Computed values

1. amorphous SiO$_2$ surface bearing 4.1 OH groups per nm², reaction MeSH → SMe* + H* (by S-H scission, opening one of the surface's Si-O bonds; MeSH = methanethiol), lateral cell area: 1.45 nm²: ωB97M-V//r2SCAN+rVV10 (remark: r2SCAN+rVV10 missed its lab check on barriers; a lower path may exist; one patch of a glass that a learned potential made; the slab has a lower form) activation barrier (from the adsorbed state) 1.93 eV, transition-state energy (relative to the separated reactants) 1.28 eV
2. the aqueous equilibrium [Zr(OH)4(H2O)2] + C2H6O2 ⇌ [Zr(C2H5O2)(OH)3(H2O)] + 2 H2O, ligand, in any protonation state: ethylene glycol: PBE0-D3(BJ)/SMD//B3LYP-D4 with no outer waters (remark: not checked against measurements, and ωB97M-V/SMD's mean absolute error on binding constants is 8.1 log units) log10 of the equilibrium constant at 25 °C 1.5
3. the gas-phase reaction [Hf(NCO)4]2 → 2 Hf(NCO)4: PBE0-D3(BJ) (remark: not checked against measurements) dissociation enthalpy at 298 K 87.8 kJ/mol, reaction entropy at 298 K and 1 bar 170 J/(mol K)
4. Be-substituted rocksalt MgO (3 Be_Mg per 16-f.u. cell), P1, one SQS, σ$_{ij}$ = 0, pseudocubic frame with a ≤ b ≤ c: LDA (remark: not checked against measurements; includes local shifts around the defects) mean polar displacement of Mg along a 0.018 Å, mean polar displacement of Mg along b 0.014 Å, mean polar displacement of Mg along c 0.042 Å, ionic polarization from formal charges 22.1 μC/cm²
5. water-solvated [ZrF$_3$(OH)(H$_2$O)$_4$] complex, triangular dodecahedral, 2S+1 = 1: ωB97M-V/SMD//B3LYP-D4 with no outer waters HOMO energy -10.842 eV, LUMO energy (may be a diffuse state) 0.580 eV, continuum solvation energy -163.5 kJ/mol, dipole moment 3.78 D
6. ordered Hf$_{0.5}$Zr$_{0.5}$O$_2$ in Pc, tungsten on the hafnium site, chemically ordered alloy, most stable configuration at every charge state: HSE06 (remark: not checked against measurements) transition level above valence band (+1/0) 3.46 eV, pressure coefficient of the transition level's height above the valence band (+1/0) 12 meV/GPa, pressure coefficient of the transition level's depth below the conduction band (+1/0) -1 meV/GPa
7. Mo(C$_2$H$_5$)Cl$_3$(ads) on Mo(110): optB88-vdW//rev-vdW-DF2 (remark: the same calculation in rev-vdW-DF2 missed its lab check; a bond is so stretched that an adsorbate may be little more than its pieces) formation energy (against Mo(s), CH4(g), HCl(g) and H2(g)) -3.83 eV
8. low-density non-crystalline InGaZnO$_4$ (mass density 5.53 g/cm³), O atom (bonded to 1 In, 1 Ga and 2 Zn; 2.84 Å from the defect) at interstitial H (charge +1; as a hydroxyl; nearest metals Zn at 2.4 Å, Ga at 2.5 Å, Ga at 2.5 Å, In at 2.6 Å and In at 3.0 Å): r²SCAN (remark: such values missed their lab check; a learned potential made the glass) quadrupole coupling C_Q of ¹⁷O 1.85 MHz, field-gradient asymmetry η 0.78
9. MFM capacitor at 0 V (ferroelectric: tetragonal P4mm BaTiO$_3$ (001), both electrodes: Pt (001)), 13 cation planes thick, ending in TiO2, fcc Pt strained to fit the film, abrupt single-domain model: r2SCAN+rVV10 (remark: this method missed its lab check; carriers spilled into the film in r2SCAN+rVV10, so barriers and fields reflect a pinned band edge, not the interface; includes any change in the interface's bonding) change in the electron barrier on polarization switching (pointing away from the electrode minus toward it) 0.54 eV, change in the electron barrier on polarization switching (pointing away from the electrode minus toward it, scaled to a thick film) 0.91 eV, effective screening length 0.117 Å
10. surface-bound HF on aluminum-terminated RuAl(100): detailed balance with unit sticking on rev-vdW-DF2 (remark: this method missed its lab check on binding energies; some starts fell apart, so it may be short-lived) log10 of the desorption rate constant in s⁻¹ (200 °C) 10.9, log10 of the desorption rate constant in s⁻¹ (300 °C) 11.4, log10 of the desorption rate constant in s⁻¹ (400 °C) 11.8
11. diamond cubic Si, aluminum at a substitutional site, charge state -1, free-carrier scattering neglected: HSE06 (partly with r2SCAN force constants) + T-matrix and Boltzmann transport (remark: the same calculation in r2SCAN missed its lab check on dopants that give free carriers) lattice thermal conductivity at 300 K (1e17 defects/cm³) 174 W/(m K), lattice thermal conductivity at 300 K (1e18 defects/cm³) 173 W/(m K), lattice thermal conductivity at 300 K (1e19 defects/cm³) 169 W/(m K), lattice thermal conductivity at 300 K (1e20 defects/cm³) 143 W/(m K), lattice thermal conductivity at 300 K (1e21 defects/cm³) 86.9 W/(m K)
12. an adlayer of TiCp on Si-terminated C49-TiSi2(021) (axes a < c < b), 1.9 nm² cell: RPBE//rev-vdW-DF2 (remark: not checked against measurements; a forced packing, past saturation; the program warned about an electronic state) mean formation energy per adsorbate (4.7 per nm², against Ti(s), CH4(g) and H2(g)) 5.99 eV